Computed values

compound, case, method, remark, "E_ads per O atom vs. gas-phase H₂O − H₂, negative when exothermic [eV]"
a layer of atomic O on the Si-terminated NbSi2(10-12) surface, 9.8 O atoms/nm², r2SCAN+rVV10 on rescaled rev-vdW-DF2 geometries, "the same calculation in rev-vdW-DF2 missed its lab check on pure metals; the layer reconstructs the surface, and other reconstructions may be lower; metastable, as a structure with one of the layer's atoms under the surface lies lower", -1.49
layer of atomic O on the Si-terminated C49-TiSi2(021) surface, "axes a < c < b, 9.8 O atoms/nm²", r2SCAN+rVV10 on rescaled rev-vdW-DF2 geometries, "the same calculation in rev-vdW-DF2 missed its lab check on pure metals; the real surface would probably be partly covered by its own adatoms; the layer reconstructs the surface, and other reconstructions may be lower", -1.38